First-principles data

Formula & Space group & System & Functional & Remark & Result \\
\hline
Al2 Nb1 Pd9 & P4/mmm & neutral missing Pd atom (VPd) (site 2 of 4), 48-atom host supercell & HSE06 & - & density of states within about 0.4 eV of the Fermi level 0.235 states/eV per atom \\
Ca1 Ir1 Pt1 Sn4 Sr1 & Amm2 & - & HISS+SOC & - & density of states within about 0.4 eV of the Fermi level 0.267 states/eV per atom; energy of mixing from Sr2IrPtSn4 and Ca2IrPtSn4 in the Amm2 structure 5.118 meV/atom \\
Ag3 Al2 Li1 Se8 Sr2 & P2 & - & SevenNet-0 (machine-learned potential) & doubtful: it relaxed to a cell whose proportions differ from the given one's by over 8% & bulk modulus 31 GPa \\
NaP (sodium monophosphide) & - & (001) film, ≈10 Å thick, Na → K substitution at the outermost Na sites & LDA & - & electron affinity 1.12 eV \\
Sc2GaF9 & P-3m1 & - & LDA & - & volume 14.7 Å³/atom \\
Pd4 Zn5 Zr1 & P4/mmm & neutral missing Zr atom (VZr), 40-atom supercell, referenced to the pure elements & PET-MAD-S 1.6 (machine-learned potential) & - & formation energy 1.63 eV \\
Sb1 Te1 & P$\bar{3}$m1 & Sc incorporated on the Sb sublattice (ScSb) (site 1 of 3), 1 of 18 replaced & HSE06 & - & theoretical gap between filled and empty levels 0.154 eV \\
ScHfN2 & P4/mmm & Bi substituting for Hf, 1 in 8 & HSE12s & - & density of states within about 0.4 eV of the Fermi level 0.179 states/eV per atom \\
La1 Rh9 Sc2 & C2/m & Ni incorporated on the Rh sublattice (NiRh) (12-fold site), 1 of 27 replaced & r2SCAN & doubtful: it includes the strain energy of another functional's geometry & substitution energy 0.00 eV \\
BaZnGe3 & I4mm & (100) surface, 4.7 Å film & r2SCAN & - & mean distance to the nearest neighbour 2.754 Å; distance between the film's outermost nuclei 2.611 Å; shortest distance between two atoms 2.558 Å \\
Nb5PdSe8 & Pm & far pair & HISS & doubtful: it includes the strain energy of another functional's geometry & interaction energy of the pair (negative for attraction) 0.071 eV \\
Ni$_3$P (trinickel phosphide) & Cmcm & (0 0 1) face, 13.1-Å-thick slab & r2SCAN & - & work function 4.05 eV \\
Mn8 Nb3 Si1 & P3m1 & neutral missing Nb atom (VNb) (next to 12 Mn, 3 Nb and 1 Si), 36-atom supercell, referenced to the pure elements & r2SCAN+rVV10 & doubtful & formation energy 3.88 eV \\
α-potassium lutetium tungstate & - & neutral missing Lu atom (VLu), 48-atom supercell, referenced to the pure elements & WC & doubtful: it includes the strain energy of another functional's geometry & formation energy 14.75 eV \\
LiRuO3 & Pnma & (001) surface, 10.0 Å film & r2SCAN & - & density of states within about 0.2 eV of the Fermi level 0.467 states/eV per atom \\
ordered CdS$_{0.75}$Te$_{0.25}$ & Cm & - & Stillinger-Weber (force field) & - & elastic Debye temperature 280.4 K \\
Ge5 S6 & C2/m & - & PBEsol & - & density of states within about 0.4 eV of the Fermi level 0.343 states/eV per atom \\
Ga3Al2As5 & I-4m2 & (100) surface, 4.0 Å film & LDA & - & electron affinity 3.77 eV \\
F6 Sc1 V1 & Fm$\bar{3}$m & neutral vanadium on the Sc site, 32-atom host supercell & r2SCAN & - & net spin moment of the cell 10 μB; largest spin moment on one atom 1.861 μB \\
O5 Si2 Zn1 & Cmcm & - & MACE-MPA-0+D3(BJ) (machine-learned potential) & - & volume 9.7 Å³/atom \\
SnS2 & I41/amd & Lu substituting for Sn, 1 in 8 & LDA & doubtful & net spin moment of the cell 0.000 μB; largest spin moment on one atom 0.000 μB \\
Rh5AgIn4 & P4/mmm & (101) surface, 6.2 Å film & r2SCAN+D3(BJ)-ATM & - & work function 4.00 eV \\
Zr4Ti2BSb2 & Amm2 & - & PET-OMat-S (machine-learned potential) & - & formation energy -0.59 eV/atom \\
O7 Sr3 Ta2 & I4/mmm & neutral B interstitial defect (B$_{i}$), 24-atom host supercell & PBEsol & - & density of states within about 0.4 eV of the Fermi level 0.137 states/eV per atom \\